| Compound | Symmetry | System | Method | Remark | Result |
|---|---|---|---|---|---|
| β-Si₃N₄(0001) facet functionalized with Cl at 6.0/nm² and NH at 6.0/nm² | - | etch step Cl2(g) → Cl (near the surface, with no covalent bond to it) + Cl (on the site's own Si), with the surface's Si-Cl parted, which frees Cl, where Cl isn't free, but shares its unpaired electron with Cl, 2.6 Å away (the first reaction of Cl2 near the Si-N back bond (to *N) of (*N)2(*NH)SiCl), 1.50 nm² surface cell | rev-vdW-DF2//r2SCAN+rVV10 | not checked against measurements | adsorption energy before reaction (negative if bound) -0.18 eV; reaction energy referenced to the separated reactants 1.87 eV |
| bare bixbyite Y2O3(111) | - | etch step *OH + *OH → *O + H2O(g) (H2O forming from OH and a neighbouring OH; once the site has reacted with 2 HBr), 1.94 nm² cell | r2SCAN+rVV10 | the saddle may be that of another motion; charges from the smooth valence density | Bader charge Q_B (reacting H, TS) 0.67 e |
| MgO (magnesium oxide) | - | point defect Hg_Mg, spin magnetic moments of 2 and 1 μB in charge states +2 and +1, respectively | DD-r2SCAN | such values missed their lab check | photoluminescence linewidth at 0 K for recombination of a conduction-band electron with the defect in charge state +2 0.69 eV |
| InP (indium phosphide) | - | point defect Tc_In, global-minimum configuration found for each charge state | DD-r2SCAN | - | diagonal component of the isotropic elastic dipole tensor, P_11 = P_22 = P_33 (charge state +2, E_F at VBM, positive for lattice expansion) -3.3 eV |
| amorphous In-Ga oxide (In:Ga = 1:5) | - | Ga atom (neighbours O at 1.79, 1.83, 1.85 and 1.90 Å; nearest metal Ga at 2.89 Å; 3.77 Å from the defect) at an O vacancy holding one H (charge 0; as H on metal; the missing O was bonded to 1 In and 2 Ga; nearest metals Ga at 1.7 Å, In at 1.9 Å, Ga at 2.3 Å, Ga at 3.3 Å and In at 3.4 Å) | LAK on r2SCAN geometries | a learned potential made the glass; this form is never the stable one in HSE06 | spin-up minus spin-down s-electron count in the atomic PAW sphere 0.004 electrons; atomic p spin population (PAW sphere) 0.004 electrons; on-site d spin population (PAW sphere) 0.001 electrons |
| 4H-SiC(0001̄) with one F on each top C atom | - | etch step (*Si)3CF + F(g) → (*Si)2CF2 + *Si• (F• breaking the C-Si back bond, from the C side), 0.98 nm² surface cell | r2SCAN+rVV10 | a ligand bridges two atoms, which the equation doesn't show; on the hexagonally stacked one of this polytype's two terraces | zero-point vibrational energy correction to the reaction energy, separated reactants to product 0.05 eV |
| gas-phase ion-pair formation e⁻ + HfF(NMe2)2 → HfF(NMe2)⁻ + NMe2⁺ (rearranged) + e⁻ | - | - | ωB97M-V//ωB97X-D3(BJ) | not checked against measurements | thermodynamic energy threshold E_thr at 0 K 9.16 eV |
| O interstitial defect near the Al₂O₃–GaN(0001) interface | - | 3.8 Å into the amorphous Al2O3 from interface 1, the Ga face, (0001), of GaN against Al2O3, bonded to 2 Al + 1 Ga at charge 0, bonded to 2 Al + 1 Ga at charge -2 | r2SCAN | one site in one model; includes a wider rearrangement of the stack; the defect moves or rebonds away from this site; the same calculation in HSE06 missed its lab check | thermodynamic charge-state transition energy (0/-2) from the valence band top of GaN 0.35 eV |
| CH₃CCHC* → CH₂CCHC* + H* on Si-terminated HfSi(210) (b < c < a) | - | - | harmonic transition-state theory on rev-vdW-DF2 | this method missed its lab check on barriers | base-10 logarithm of the forward reaction rate constant in s⁻¹ at 200 °C 4.9; base-10 logarithm of the forward reaction rate constant in s⁻¹ at 300 °C 6.3; base-10 logarithm of the forward reaction rate constant in s⁻¹ at 400 °C 7.3; log10 of the reverse rate constant in s⁻¹ at 300 °C, per site at unit coverages 8.4 |
| bare Ge(100) p(2x2) slab with tilted dimers | - | one impact of a neutral 25 eV Ar atom, launched straight down at a 0 K slab, toward a spot 0.1 Å from the highest Ge atom, on a line 0.10 Å from a top Ge and 1.87 Å from another Ge 1.6 Å below the top | r2SCAN molecular dynamics | not checked against measurements; the slab is thin for this impact; one trajectory, not a mean | reflected Ar kinetic energy 1.89 eV; fraction of incident energy retained by the reflected Ar 7.6 %; polar exit angle θ_f of scattered Ar, measured from the normal 19 degrees; change in flight direction of the Ar projectile on reflection 161 degrees |
| MoS₂ (molybdenum sulfide) | - | struck S lattice atom, 2H form, struck atom bound to 3 molybdenum atoms, supercell of 150 atoms at 0 K on the r2SCAN+rVV10 lattice, initial momentum approx. 3° off [101̄0] and 65° off the direction toward a bonded neighbour, its line passing 1.4 Å from the Mo site 3.7 Å further on | r2SCAN molecular dynamics | not checked against measurements; from the kinematics of one head-on collision with a free atom | threshold H ion energy for any lasting displacement damage 127 eV; threshold He ion energy for any lasting displacement damage 38.0 eV; threshold B ion energy for any lasting displacement damage 19.9 eV; threshold F ion energy for any lasting displacement damage 16.1 eV; threshold Ar ion energy for any lasting displacement damage 15.2 eV; threshold As ion energy for any lasting displacement damage 17.9 eV |
| amorphous GeO₂ with one added Rh atom | - | net charge +3, Fermi energy at midgap, cell average over ground-state sites | HSE06 on r2SCAN geometries | not checked against measurements; a learned potential made the glass | formation energy with μ_Rh set to the energy of an isolated Rh atom -1.26 eV |
| beryllium at the Σ5 (310)[001] symmetric tilt grain boundary in bcc molybdenum | - | A = 0.78 nm² per solute | PBEsol | only its sign in r2SCAN was checked against measurements | Rice-Wang strengthening energy per solute atom (positive = strengthening, negative = embrittling), solute in its most stable site on either fracture surface -0.33 eV |
| bixbyite In₂O₃ | - | (Va_In–Va_O) defect complex, In site type: 6 × O at mean 2.19 Å, spin polarization 1 μB at q = +2 and 0 μB at q = +1 | DD-r2SCAN | one charge is never the lowest (negative U); the host also self-traps holes; such barriers missed their lab check, and real ones can be far lower | Marcus-theory energy barrier to hole capture, initial charge +1 0.05 eV |
| hydroxylated monoclinic HfO₂(1̄11) (2.3 terminal and 2.3 bridging OH per nm²) with OH replaced by Cl at 3.1 per nm² | - | recoil ejection of HfCl from the surface, collective outward surface-normal recoil of 24.47 eV on HfCl with its co-shared ligands, 6 Hf-O, 1 Hf-Cl and 1 Cl-Hf substrate bonds, Hf 2.51 Å below the highest atom, 1.31 nm² cell, 0 K, one trajectory, ejecta = kicked atoms and ligands that came along, less those that separated | r2SCAN molecular dynamics | - | restoring (binding) force on the ejecting fragment at 11.8 fs 5.61 eV/Å; restoring (binding) force on the ejecting fragment at 22.3 fs 5.47 eV/Å; restoring (binding) force on the ejecting fragment at 35.8 fs 5.22 eV/Å; restoring (binding) force on the ejecting fragment at 47.8 fs 4.62 eV/Å; restoring (binding) force on the ejecting fragment at 62.8 fs 3.70 eV/Å; restoring (binding) force on the ejecting fragment at 77.8 fs 4.24 eV/Å |
| wurtzite GaN | P63mc | Ir on Ga's site, charge 0, spin 1, about Cs symmetry, nucleus: Ga with 4 N at 1.91 to 1.95 Å, 3.25 Å from the atom with the most spin, mean of 2 alike | DD-PBE0 on HSE06 geometries | - | C_Q(⁶⁹Ga) -4.64 MHz; net unpaired spin inside the atomic Voronoi polyhedron 0.016 electrons |
| an O vacancy near the interface of amorphous HfO2 on amorphous Al2O3 | - | 5.5 Å into the amorphous HfO2 from interface 1, at a site bonded to 3 Hf | HSE06 | one site in one model; a metastable level; not converged with the cell's size; this method missed its lab check | thermodynamic charge-state transition energy (+1/0) measured from the valence band top of amorphous HfO₂ 4.15 eV; CTL (+1/0) depth below the a-HfO₂ CBM 1.40 eV; thermodynamic charge-state transition energy (+1/0) measured from the valence band top of amorphous Al₂O₃ 4.33 eV; CTL (+1/0) depth below the a-Al₂O₃ CBM 1.11 eV |
| initially bare α-MoO3(010), after replacing 3.1 O per nm² by S | - | 1.29 nm² surface cell | r2SCAN+rVV10 | the slab may be too thin | n_bb,broken per simulation cell 0 |
| Si | - | (Zn_Si–Naᵢ) defect complex, Q = 0, S = 1/2, point group ~Cs | HSE06 | probably depends on the cell's size | N↑ − N↓ summed over all Na atoms 0.02 electrons; N↑ − N↓ summed over all Si atoms 0.89 electrons; N↑ − N↓ summed over all Zn atoms 0.10 electrons |
| Nb segregant at the coincidence interface between Rh(111) and β-Si₃N₄(0001) | - | areal solute density 1/1.56 nm⁻², commensurate 25:3 surface cells, θ = 30°, ε(Si₃N₄) = 2%, 2% | r2SCAN | this method missed its lab check; an idealized interface, with no sites tried inside the Si3N4; the host has moments that may be an artifact; the fracture surfaces are metastable; includes a transfer of charge that parted faces wouldn't have | Rice-Wang ΔW_sep per solute, solute retained on the cleaved Si₃N₄ surface (< 0 embrittling) 2.48 eV; solute effect on work of separation, ΔW_sep per unit area, solute on the Si₃N₄ cleavage surface 0.25 J/m2 |
| AlAs (aluminum arsenide) | F4̄3m | struck As lattice atom, one 46.9 eV recoil event along [-0.08 -1 -0.75] in a 144-atom cell at 0 K, 4-fold coordinated by Al, launched 33° from the vector to a bonded neighbour, initial line of flight passing 0.6 Å from the As atom 4.0 Å ahead | r2SCAN molecular dynamics | - | recoil atom displacement after 6.19 fs 0.67 angstrom; recoil atom displacement after 8.32 fs 0.90 angstrom; recoil atom displacement after 12.82 fs 1.34 angstrom; recoil atom displacement after 17.67 fs 1.78 angstrom; recoil atom displacement after 26.88 fs 2.54 angstrom; recoil atom displacement after 40.86 fs 3.18 angstrom |
| reaction H2O* + O* → 2 OH* on Al/Rh-terminated RhAl(110) precovered with 6.9 Al(CH3) per nm² | - | surface cell area 1.01 nm² | harmonic transition-state theory on optB88-vdW//rev-vdW-DF2 | the same calculation in rev-vdW-DF2 missed its lab check on clean surfaces' barriers; an adsorbed state may be short-lived; the surface itself rearranges; the layer rearranges into a higher form than its reference, and a lower one may exist | log10 of the site-normalized forward rate constant in s⁻¹ at unit coverages, 200 °C 4.9; log10 of the site-normalized forward rate constant in s⁻¹ at unit coverages, 300 °C 5.8; log10 of the site-normalized forward rate constant in s⁻¹ at unit coverages, 400 °C 6.3 |
| (101)-oriented alpha-cristobalite SiO₂ with 4.9 Q3 Si-OH surface sites per nm² | - | band of the bend of OH bonded to Si (mixed with the Si-O stretch of OH bonded to Si; motion of the slab's own bonds; the higher in wavenumber of 2 such; one mode per cell) at the reacting site after the step O-SiMe3* + [AlMe2(OiPr)]2 → O-Al2Me3(OiPr)2* + SiMe4 (earlier: SiMe3(NMe2) binds at O-H and loses NMe2 as HNMe2), cell area 1.6 nm² | rev-vdW-DF2 | not checked against measurements; the product may have lower forms | out-of-plane IR intensity per cell 12 km/mol |
| monoclinic ZrO2 | P21/c | F on O's site next to Mg on Zr's site, charge 0, spin 1/2, on the O site with 3 Zr at a mean 2.09 Å, about C1 symmetry, nucleus: O with 2 Zr at 2.01 to 2.02 Å and 1 Mg at 2.15 Å, 2.73 Å from the atom with the most spin | r2SCAN on HSE06 geometries | this charge is never the stable one | eQV_zz/h at the ¹⁷O nucleus 1.18 MHz; net unpaired spin inside the atomic Voronoi polyhedron 0.053 electrons |
| Mg3CdTe4 | P-43m | Zn on Cd's site, an ordered alloy | DD-RSH-CAM | a charge may not be stable; a further charge may be stable | upper limit of the stable charge-state range 2 e; q_min (lowest stable charge state) 0.00 e |
| amorphous Ga-Zn oxide (Ga:Zn = 1:1) | - | Ga atom (neighbours O at 1.81, 1.86, 1.87 and 1.92 Å; nearest metal Ga at 3.04 Å; 4.73 Å from the defect) at an O vacancy holding one H (charge 0; as H on metal; the missing O was bonded to 1 Ga and 3 Zn; nearest metals Zn at 1.8 Å, Zn at 1.9 Å, Ga at 1.9 Å, Ga at 2.9 Å and Zn at 3.0 Å) | r2SCAN | a learned potential made the glass; it may ionize in a larger cell; this form is never the stable one in HSE06 | spin-up minus spin-down s-electron count in the atomic PAW sphere 0.007 electrons; atomic p spin population (PAW sphere) 0.002 electrons; on-site d spin population (PAW sphere) 0.001 electrons |
| Ru(0001), with a quarter layer of O in hcp hollows (2×2) | - | surface Ru atom (bonded to 9 Ru, and to F of the adsorbate; 1.2 Å below the adsorbate-free surface's top heavy atom) beside intact adsorbed CH2F2, coverage 0.99 per nm² | RPBE ΔSCF on r2SCAN+rVV10 geometries | its lab check passed, but had no case like this | binding energy of the Ru 3d5/2 photoemission line (zero at the Fermi level, calibrated using one measured line) 279.60 eV; ΔBE(Ru 3d5/2) vs. the substrate peak -0.39 eV |
| adsorbed CHOH on the rhodium (211) surface already bearing 1.7 methylcyclopentadienyl groups per square nanometer | - | surface cell area 1.78 nm² | optB88-vdW//rev-vdW-DF2 | the same calculation in rev-vdW-DF2 missed its lab check on clean surfaces; the layer has a lower arrangement that the search missed | E_f [CH₄(g)/H₂O(g)/H₂(g) reference] 0.64 eV |
| intermetallic Ni₂Al₃ | P3̄m1 | Bi in solid solution, chemical-potential range limited by precipitation of the pure elements or by vacancies forming spontaneously, without other compounds as competing phases | RPBE on r2SCAN geometries | the same calculation in r2SCAN missed its lab check; this route is in doubt | activation energy for Ni-vacancy-mediated diffusion at equilibrium under Ni-rich conditions, referenced to the most stable site 6.38 eV; equilibrium activation energy for diffusion by the Al vacancy mechanism, relative to its most stable site (Ni-rich limit) 2.33 eV; equilibrium activation energy for diffusion by the Ni vacancy mechanism, relative to its most stable site (Al-rich limit) 2.41 eV; activation energy for Al-vacancy-mediated diffusion at equilibrium under Al-rich conditions, referenced to the most stable site 3.33 eV |
| substitutional F on the O site in amorphous In-Ga-O (In:Ga = 1:2) | - | O site originally coordinated by three Ga atoms at 1.87, 1.88 and 2.04 Å | HSE06 | a learned potential made the glass; not checked against measurements; one site in one model; includes a lasting rearrangement of the glass | Fermi level, counted upwards from the conduction band minimum, at which the ion takes two electrons and parts into a neutral O vacancy and a distant ion (charge +1) 0.68 eV |
| ZnO(0001) (wurtzite, hydroxylated, 5.6 bridging OH/nm²) | - | C atom (in C10H14InO4; bonded to H and 2 C; one of 2 alike) of the adsorbed product of the step O-H* + In(acac)3 → O-In(acac)2* + Hacac, at a coverage of 0.92/nm² | HSE06 ΔSCF on r2SCAN+rVV10 geometries | its lab check passed, but had no case like this; the slab has an unscreened polarization field; the slab's own field lowers the top's lines by roughly 0.2 eV against the substrate's; the product may have lower forms | E_B(C 1s) (adsorbate-free surface E_vac = 0, calibrated to one experimental line) 287.98 eV |
| CH₂C(C)CH₂* → CH₂C(C)CH* + H* over the clean Al-terminated D023-ZrAl₃(110) surface | - | - | harmonic transition-state theory on rev-vdW-DF2 | this method missed its lab check on barriers | base-10 logarithm of the forward reaction rate constant in s⁻¹ at 200 °C 0.3; base-10 logarithm of the forward reaction rate constant in s⁻¹ at 300 °C 2.5; base-10 logarithm of the forward reaction rate constant in s⁻¹ at 400 °C 4.1; log10 of the reverse rate constant in s⁻¹ at 300 °C, per site at unit coverages 2.1 |